Compound & System & Functional & Remark & ⁹¹Zr Fermi contact term A$_{iso}$ [MHz] \\
\hline
baddeleyite (zirconia) & Ga$_{Zr}$-Ge$_{Zr}$ associate, charge 0, spin 1/2, about C1 symmetry, nucleus: Zr with 7 O at 2.04 to 2.37 Å, 4.83 Å from the atom with the most spin & HSE06 & a lower, rearranged state exists; the isotropic part is numerically unsure by about 3 MHz; the isotropic part lacks core polarization & -1.13 \\